crystal; system; theory; remark; result
amorphous In-Zn oxide (In:Zn = 1:5); "Zn atom (with a share of the trapped electrons; neighbours O at 1.96, 2.02 and 2.04 Å; nearest metal In at 2.55 Å; 2.52 Å from the defect) at an O vacancy holding one H (charge -1; as H on metal; the missing O was bonded to 4 Zn; nearest metals Zn at 1.9 Å, Zn at 1.9 Å, Zn at 2.0 Å, Zn at 2.5 Å and In at 3.0 Å)"; r2SCAN meta-GGA; "such values missed their lab check; a learned potential made the glass; it may ionize in a larger cell; metals trap two of the electrons, and in HSE06 such forms are almost never as stable as charge +1"; "quadrupole coupling C_Q of ⁶⁷Zn -17.9 MHz; field-gradient asymmetry η 0.56"
amorphous oxide of Ga and Zn in the atomic ratio 1:2; "Zn atom (with a share of the trapped electrons; neighbours O at 2.00, 2.01 and 2.03 Å; nearest metal Zn at 2.53 Å; 4.54 Å from the defect) at interstitial H (charge -1; as a hydroxyl; nearest metals Zn at 2.4 Å, Ga at 2.6 Å, Zn at 2.6 Å, Ga at 2.6 Å and Zn at 3.0 Å)"; HSE06 on r²SCAN geometries; "such values missed their lab check; a learned potential made the glass; metals trap two of the electrons, and in HSE06 such forms are almost never as stable as charge +1"; "quadrupole coupling C_Q of ⁶⁷Zn 13.7 MHz; field-gradient asymmetry η 0.82"
a-In–Ga–Zn–O with cation ratio In:Ga:Zn = 3:1:1; "Zn atom (bonded to 5 O; 2.32 Å from the defect) at interstitial H (charge -1; as a hydroxyl; nearest metals Zn at 2.3 Å, In at 2.4 Å, In at 2.5 Å, In at 3.0 Å and In at 3.2 Å)"; HSE06 on r²SCAN geometries; "such values missed their lab check; a learned potential made the glass; it may ionize in a larger cell; metals trap two of the electrons, and in HSE06 such forms are almost never as stable as charge +1; the sign means little, as η is near 1"; quadrupole coupling C_Q of ⁶⁷Zn 17.2 MHz
amorphous In-Zn oxide (In:Zn = 1:2); "Zn atom (bonded to 4 O; 2.85 Å from the defect) at an O vacancy (charge +2; the missing O was bonded to 3 Zn; nearest metals Zn at 2.1 Å, Zn at 2.2 Å, Zn at 2.8 Å, Zn at 2.8 Å and Zn at 3.2 Å)"; LAK on r²SCAN geometries; "such values missed their lab check; a learned potential made the glass; the sign means little, as η is near 1"; quadrupole coupling C_Q of ⁶⁷Zn -20.4 MHz
amorphous oxide of Ga and Zn in the atomic ratio 1:5; "Zn atom (bonded to 5 O; 3.25 Å from the defect) at interstitial H (charge -1; as H on metal; nearest metals Zn at 1.7 Å, Zn at 1.8 Å, Zn at 2.9 Å, Zn at 3.0 Å and Ga at 3.1 Å)"; LAK on r²SCAN geometries; "such values missed their lab check; a learned potential made the glass; usually not the lowest form at this charge"; quadrupole coupling C_Q of ⁶⁷Zn 20.7 MHz
amorphous oxide of Ga and Zn in the atomic ratio 2:1; "Zn atom (bonded to 4 O; 2.72 Å from the defect) at interstitial H (charge +1; as a hydroxyl; nearest metals Zn at 2.4 Å, Zn at 2.5 Å, Ga at 2.6 Å, Zn at 2.7 Å and Ga at 3.0 Å)"; HSE06 on r²SCAN geometries; "such values missed their lab check; a learned potential made the glass; includes a lasting rearrangement of the glass"; quadrupole coupling C_Q of ⁶⁷Zn -27.2 MHz
amorphous oxide of In and Zn in the atomic ratio 1:3; "Zn atom (neighbours O at 1.97, 1.99 and 2.03 Å; H at 1.59 Å; nearest metal Zn at 2.75 Å; 1.59 Å from the defect) at an O vacancy with one H 3.9 Å away (charge -1; as H on metal; the missing O was bonded to 1 In and 3 Zn; the metals nearest to the vacant site are Zn at 1.5 Å, Zn at 1.7 Å, Zn at 1.8 Å, Zn at 2.6 Å and Zn at 2.9 Å)"; HSE06 on r²SCAN geometries; "such values missed their lab check; a learned potential made the glass; metals trap two of the electrons, and in HSE06 such forms are almost never as stable as charge +1"; "quadrupole coupling C_Q of ⁶⁷Zn -24.2 MHz; field-gradient asymmetry η 0.15"
amorphous In-Ga-Zn oxide (In:Ga:Zn = 1:1:4); "Zn atom (bonded to 4 O and 1 H; to 4 O without the defect; 1.71 Å from the defect) at an O vacancy with one H 2.9 Å away (charge -1; as H on metal; the missing O was bonded to 4 Zn; the metals nearest to the vacant site are Zn at 1.1 Å, Zn at 1.6 Å, Zn at 2.2 Å, Zn at 3.2 Å and Zn at 3.3 Å)"; HSE06 on r²SCAN geometries; "such values missed their lab check; a learned potential made the glass; metals trap two of the electrons, and in HSE06 such forms are almost never as stable as charge +1; includes a lasting rearrangement of the glass"; quadrupole coupling C_Q of ⁶⁷Zn 17.6 MHz
a-In–Ga–Zn–O with cation ratio In:Ga:Zn = 5:1:3; "Zn atom (neighbours O at 1.95, 1.99, 2.01 and 2.01 Å; nearest metal In at 3.07 Å; 2.89 Å from the defect) at an O vacancy (charge +2; the missing O was bonded to 2 In and 1 Ga; nearest metals In at 1.4 Å, In at 2.5 Å, Zn at 2.9 Å, Ga at 3.0 Å and Zn at 3.3 Å)"; HSE06 on r²SCAN geometries; "such values missed their lab check; a learned potential made the glass; includes a lasting rearrangement of the glass"; "quadrupole coupling C_Q of ⁶⁷Zn -13.7 MHz; field-gradient asymmetry η 0.61"
a-In–Ga–Zn–O with cation ratio In:Ga:Zn = 1:4:1; "Zn atom (bonded to 4 O; 3.74 Å from the defect) at an O vacancy with one H 3.1 Å away (charge -1; as H on metal; the missing O was bonded to 3 Ga; the metals nearest to the vacant site are Ga at 1.6 Å, Ga at 2.3 Å, Ga at 2.6 Å, Ga at 3.0 Å and Zn at 3.2 Å)"; LAK on r²SCAN geometries; "such values missed their lab check; a learned potential made the glass; it may ionize in a larger cell; metals trap two of the electrons, and in HSE06 such forms are almost never as stable as charge +1; includes a lasting rearrangement of the glass"; quadrupole coupling C_Q of ⁶⁷Zn -29.3 MHz
amorphous oxide of In and Zn in the atomic ratio 1:1; "Zn atom (bonded to 4 O; 2.85 Å from the defect) at an O vacancy (charge +2; the missing O was bonded to 2 In and 2 Zn; nearest metals Zn at 2.4 Å, In at 2.5 Å, Zn at 2.7 Å, In at 2.8 Å and Zn at 2.9 Å)"; HSE06 on r²SCAN geometries; "such values missed their lab check; a learned potential made the glass"; quadrupole coupling C_Q of ⁶⁷Zn 21.0 MHz
amorphous In-Ga-Zn oxide (In:Ga:Zn = 10:1:1); "Zn atom (bonded to 4 O; 3.75 Å from the defect) at interstitial H (charge -1; as H on metal; nearest metals Zn at 1.8 Å, In at 1.9 Å, In at 2.9 Å, In at 3.3 Å and In at 3.4 Å)"; HSE06 on r²SCAN geometries; "such values missed their lab check; a learned potential made the glass; the structure isn't a minimum in HSE06; usually not the lowest form at this charge"; quadrupole coupling C_Q of ⁶⁷Zn -20.7 MHz
a-In–Ga–Zn–O with cation ratio In:Ga:Zn = 2:3:1; "Zn atom (bonded to 4 O; 4.00 Å from the defect) at interstitial H (charge +1; as a hydroxyl; nearest metals Zn at 2.5 Å, In at 2.7 Å, Zn at 2.7 Å, In at 2.8 Å and Ga at 3.1 Å)"; LAK on r²SCAN geometries; "such values missed their lab check; a learned potential made the glass; includes a lasting rearrangement of the glass"; quadrupole coupling C_Q of ⁶⁷Zn 21.2 MHz
InGaZnO4 (amorphous, quench rate = 3 K/ps); "Zn atom (bonded to 4 O; to 5 O without the defect; 3.60 Å from the defect) at an O vacancy (charge 0; the missing O was bonded to 2 In and 2 Zn; nearest metals In at 1.9 Å, In at 1.9 Å, Zn at 2.2 Å, Zn at 2.3 Å and Ga at 3.4 Å)"; r2SCAN meta-GGA; "such values missed their lab check; a learned potential made the glass"; "quadrupole coupling C_Q of ⁶⁷Zn 28.7 MHz; field-gradient asymmetry η 0.31"
a-In–Ga–Zn–O with cation ratio In:Ga:Zn = 2:1:3; "Zn atom (bonded to 4 O; 3.90 Å from the defect) at interstitial H (charge +1; as a hydroxyl; nearest metals Ga at 2.5 Å, In at 2.5 Å, Ga at 2.8 Å, Zn at 2.9 Å and In at 2.9 Å)"; LAK on r²SCAN geometries; "such values missed their lab check; a learned potential made the glass"; quadrupole coupling C_Q of ⁶⁷Zn 36.9 MHz
a-In–Ga–Zn–O with cation ratio In:Ga:Zn = 5:1:6; "Zn atom (bonded to 4 O; 3.84 Å from the defect) at two interstitial H from a split H2 (charge 0; as one H on metal and a hydroxyl; the metals nearest to either H are Zn at 1.7 Å, Zn at 1.8 Å, In at 2.7 Å, Zn at 2.7 Å and Zn at 2.7 Å)"; LAK on r²SCAN geometries; "such values missed their lab check; a learned potential made the glass"; quadrupole coupling C_Q of ⁶⁷Zn 21.7 MHz